Computed values

crystal, symmetry, theory, density [g/cc]
CaTiGe2O7, C2, r²SCAN, 4.21
Fe5Ge, Cmmm, r²SCAN, 8.05
In2Sn, C2/m, r²SCAN, 7.05
Y3Co2Si7, Cmmm, r²SCAN, 4.89
BaLa3Cr3TiO12, Pmmm, r²SCAN+U, 6.61
LaAu8Ga4, I4/mmm, r²SCAN, 14
CrMnPtGa, F-43m, r²SCAN, 10.7
AgGa3Al4, Imm2, r²SCAN, 5.06